V8RuSn4Si2 (space group I-42m) by PBE -> lattice constant a 10.05 Å, lattice constant c 4.752 Å
bcc Fe (space group Im-3m) by PBEsol -> bulk modulus 227 GPa; vs measured: bulk modulus 172 GPa (polycrystal, 298 K)